Simulation summary

ZnCaO2 (P3m1) by PBE0@PBE -> computed band gap Eg 4.77 eV